{"formula": "Mg4NiRh", "sg": "No. 65", "xc": "DFT (PBEsol)", "Debye temperature ΘD from the average sound velocity [K]": 355.9}
{"formula": "ordered Ba0.5Sr0.5AlGaO4", "sg": "No. 147", "xc": "DFT (PBEsol)", "Debye temperature ΘD from the average sound velocity [K]": 427.0}
{"formula": "In2ZrF6", "sg": "No. 164", "xc": "optB88-vdW", "Debye temperature ΘD from the average sound velocity [K]": 183.9}
{"formula": "MgCd2AsClI2", "sg": "No. 6", "xc": "DFT (PBEsol)", "Debye temperature ΘD from the average sound velocity [K]": 129.7}
{"formula": "Ta5Co", "sg": "No. 12", "xc": "DFT (PBEsol)", "Debye temperature ΘD from the average sound velocity [K]": 286.3}
{"formula": "K2MgGeO4", "sg": "No. 82", "xc": "DFT (PBEsol)", "Debye temperature ΘD from the average sound velocity [K]": 371.8}
{"formula": "Co2InB2", "sg": "No. 65", "xc": "PET-OMat-S (machine-learned potential)", "Debye temperature ΘD from the average sound velocity [K]": 376.9}
{"formula": "MgScIrCu", "sg": "No. 216", "xc": "DFT (PBEsol)", "Debye temperature ΘD from the average sound velocity [K]": 291.6}
{"formula": "ScZrAuZn", "sg": "No. 99", "xc": "DFT (PBEsol)", "Debye temperature ΘD from the average sound velocity [K]": 228.0}
{"formula": "GdMoN3", "sg": "No. 63", "xc": "r2SCAN meta-GGA", "Debye temperature ΘD from the average sound velocity [K]": 440.7}
{"formula": "AgHfPO5", "sg": "No. 15", "xc": "HISS", "Debye temperature ΘD from the average sound velocity [K]": 383.1}
{"formula": "HfTi2Cu2NiAl3", "sg": "No. 38", "xc": "DFT (PBEsol)", "Debye temperature ΘD from the average sound velocity [K]": 451.7}
{"formula": "TiRhAg", "sg": "No. 15", "xc": "DFT (PBEsol)", "Debye temperature ΘD from the average sound velocity [K]": 286.4}
{"formula": "TlCu2Bi", "sg": "No. 59", "xc": "DFT (PBEsol)", "Debye temperature ΘD from the average sound velocity [K]": 202.2}
{"formula": "ordered Ga0.25In0.75As0.5P0.25Sb0.25", "sg": "No. 8", "xc": "DFT (PBEsol)", "Debye temperature ΘD from the average sound velocity [K]": 249.4}
{"formula": "Hg4Mg2SeTe5", "sg": "Cm", "xc": "DFT (PBEsol)", "Debye temperature ΘD from the average sound velocity [K]": 147.7}
{"formula": "MnBiSbO6", "sg": "No. 149", "xc": "PET-OMat-S (machine-learned potential)", "Debye temperature ΘD from the average sound velocity [K]": 365.6}
{"formula": "Ru3PtAl4", "sg": "Pmmm", "xc": "DFT (PBEsol)", "Debye temperature ΘD from the average sound velocity [K]": 486.9}
{"formula": "CsMg4PAs2", "sg": "No. 123", "xc": "optPBE-vdW", "Debye temperature ΘD from the average sound velocity [K]": 279.0}
{"formula": "ZrNiCuAl", "sg": "No. 216", "xc": "DFT (PBEsol)", "Debye temperature ΘD from the average sound velocity [K]": 375.1}
{"formula": "WZr3Si3Ge", "sg": "No. 6", "xc": "DFT (PBEsol)", "Debye temperature ΘD from the average sound velocity [K]": 422.2}
{"formula": "CaLa2AgAl3Ge2", "sg": "No. 38", "xc": "DFT (PBEsol)", "Debye temperature ΘD from the average sound velocity [K]": 325.9}
{"formula": "Ag7Cu", "sg": "No. 69", "xc": "DFT (PBEsol)", "Debye temperature ΘD from the average sound velocity [K]": 233.6}
{"formula": "WRuCo2", "sg": "No. 123", "xc": "DFT (PBEsol)", "Debye temperature ΘD from the average sound velocity [K]": 515.2}
{"formula": "ordered Hf0.75Zr0.25", "sg": "No. 187", "xc": "DFT (PBEsol)", "Debye temperature ΘD from the average sound velocity [K]": 245.1}
{"formula": "ScInAlN3", "sg": "No. 156", "xc": "DFT (PBEsol)", "Debye temperature ΘD from the average sound velocity [K]": 695.7}
{"formula": "Sn2Si5C", "sg": "Cmm2", "xc": "DFT (PBEsol)", "Debye temperature ΘD from the average sound velocity [K]": 405.6}
{"formula": "KSrSb", "sg": "No. 129", "xc": "DFT (PBEsol)", "Debye temperature ΘD from the average sound velocity [K]": 130.1}
{"formula": "ZrTa2Mo", "sg": "No. 123", "xc": "DFT (PBEsol)", "Debye temperature ΘD from the average sound velocity [K]": 236.2}
{"formula": "LaLuCu2O2S2", "sg": "No. 99", "xc": "DFT (PBEsol)", "Debye temperature ΘD from the average sound velocity [K]": 280.6}
{"formula": "NaAlSbH", "sg": "No. 186", "xc": "DFT (PBEsol)", "Debye temperature ΘD from the average sound velocity [K]": 282.0}
{"formula": "Al3PAs2", "sg": "No. 44", "xc": "GFN1-xTB (tight binding)", "Debye temperature ΘD from the average sound velocity [K]": 367.0}